Zr8In (#139) / r2SCAN meta-GGA / DOS(E_F): 0.96 per eV per atom
C14H14O2Se2 (P-1) / r2SCAN+rVV10 / distance to the convex hull: 186 meV atom⁻¹ / cohesive energy of the solid: 4.86 eV/atom / D_calc: 1.93 g/cm^3
ZnTiN2 (Pna21) / r2SCAN meta-GGA / K/G: 2.80 / longitudinal wave velocity: 7.17 km/s / v_t: 3.52 km/s / average sound velocity: 3.96 km/s / T_Debye: 515 K / κ_ph,min: 1.5 W/mK
V5Mo4Re (#123) / r2SCAN meta-GGA / N(E_F) with SOC: 0.54 per eV per atom